LaS2 (Pnma), O substituting for S (site 2 of 3), 1 in 32
functional: PBEsol
substitution energy: -0.80 eV

Au2GaSn2 (Cmc21), Cd substituting for Ga, 1 in 6
functional: r2SCAN+D3(BJ)
substitution energy: 0.37 eV

YAgZrS4 (Imma), Cl substituting for S (next to 1 Ag, 2 Y and 1 Zr), 1 in 16
functional: SCAN+rVV10
remark: doubtful: it includes the strain energy of another functional's geometry
substitution energy: -0.32 eV

Al<sub>4</sub>ScY<sub>3</sub> (P4/mmm, no. 123), Sn substituting for Al (Sn<sub>Al</sub>) (8-fold site), on 1 of 16 sublattice sites
functional: MACE-MPA-0 (machine-learned potential)
substitution energy: -0.22 eV

ordered InP<sub>0.5</sub>Sb<sub>0.5</sub> (P-1, no. 2), Te substituting for P (Te<sub>P</sub>) (6-fold site), on 1 of 9 sublattice sites
functional: PBEsol
substitution energy: -0.37 eV

ordered Sn<sub>0.5</sub>Ge<sub>0.1875</sub>Si<sub>0.3125</sub> (Pm, no. 6), Bi substituting for Sn (Bi<sub>Sn</sub>) (site 7 of 8), on 1 of 16 sublattice sites
functional: N12
remark: doubtful: it includes the strain energy of another functional's geometry
substitution energy: 0.68 eV

CaMgPd<sub>2</sub>Si<sub>2</sub> (P-3m1, no. 164), Zn substituting for Pd (Zn<sub>Pd</sub>), on 1 of 18 sublattice sites
functional: HSE06
substitution energy: 1.46 eV

ordered In<sub>0.8</sub>Al<sub>0.2</sub>P<sub>0.8</sub>As<sub>0.2</sub> (Imm2, no. 44), Cd substituting for In (Cd<sub>In</sub>) (site 3 of 4), on 1 of 12 sublattice sites
functional: SevenNet-l3i5 (machine-learned potential)
substitution energy: 0.33 eV

Ge<sub>2</sub>Pd<sub>4</sub>Si<sub>2</sub>Zr<sub>3</sub> (C2/m, no. 12), Ga substituting for Si (Ga<sub>Si</sub>), on 1 of 6 sublattice sites
functional: PBEsol
substitution energy: 0.56 eV

CuGeSc (P31m, no. 157), Si substituting for Ge (Si<sub>Ge</sub>) (next to 3 Cu and 6 Sc), on 1 of 9 sublattice sites
functional: PET-OMat-S (machine-learned potential)
substitution energy: 0.02 eV

BaF<sub>6</sub>Rh (R-3m, no. 166), Cl substituting for F (Cl<sub>F</sub>), on 1 of 18 sublattice sites
functional: LDA
remark: doubtful: it includes the strain energy of another functional's geometry
substitution energy: 2.15 eV

Ba<sub>3</sub>O<sub>5</sub>Si (I4/mcm, no. 140), Ru substituting for Si (Ru<sub>Si</sub>), on 1 of 4 sublattice sites
functional: LDA
remark: doubtful: it includes the strain energy of another functional's geometry
substitution energy: 8.53 eV

ordered Ta<sub>0.5</sub>Nb<sub>0.5</sub>C (P-6m2, no. 187), B substituting for C (B<sub>C</sub>) (next to 3 Nb and 2 Ta), on 1 of 16 sublattice sites
functional: PET-OMAD-S (machine-learned potential)
substitution energy: 0.66 eV

Al<sub>5</sub>CoSc (P4/mmm, no. 123), Au substituting for Co (Au<sub>Co</sub>), on 1 of 4 sublattice sites
functional: HSE06
substitution energy: 0.30 eV

Nb<sub>3</sub>Te (Pm-3n, no. 223), P substituting for Te (P<sub>Te</sub>), on 1 of 8 sublattice sites
functional: HSE06
substitution energy: -0.88 eV

Mg4PdAg2 (R-3m), Pt substituting for Ag, 1 in 8
functional: rev-vdW-DF2
remark: doubtful: it includes the strain energy of another functional's geometry
substitution energy: -1.43 eV